Computed values

[r2SCAN meta-GGA] Al3As5Ga2 (space group #44) (remark: doubtful: it includes the strain energy of another functional's geometry): heat of formation = -0.56 eV/atom
[rev-vdW-DF2] GeSb2SeTe3 (space group #160): heat of formation = -0.16 eV/atom
[DFT-LDA] K2S (space group Fm-3m): heat of formation = -1.19 eV/atom; vs expt.: formation enthalpy -91 kcal/mol (298 K)
[r2SCAN meta-GGA] Sc2PBr3 (space group P4/mmm) (remark: doubtful: it includes the strain energy of another functional's geometry): heat of formation = -1.57 eV/atom
[DFT (PBE)] AsB2N (space group #8): heat of formation = -0.05 eV/atom
[DFT-LDA] Cu2LaSn2 (space group #129) (remark: doubtful: it includes the strain energy of another functional's geometry): heat of formation = -0.44 eV/atom
[DFT-LDA] GeCrTe3 (space group R-3) (remark: doubtful: it includes the strain energy of another functional's geometry): heat of formation = -0.08 eV/atom
[DFT-LDA] HfO8Si2Zr (space group #119): heat of formation = -3.53 eV/atom
[SCAN] corundum-type In2O3 (remark: doubtful: it includes the strain energy of another functional's geometry): heat of formation = -1.85 eV/atom; vs expt.: formation enthalpy -925.92 kJ/mol (α, 298 K)
[r2SCAN meta-GGA] AlCSiTa (space group #160): heat of formation = -0.22 eV/atom
[PET-MAD-S 1.6 (machine-learned potential)] HfGe2Si3N8 (space group Cm): heat of formation = -0.74 eV/atom
[DFT (PBEsol)] K3NaO6Se2 (space group #147) (remark: doubtful): heat of formation = -1.52 eV/atom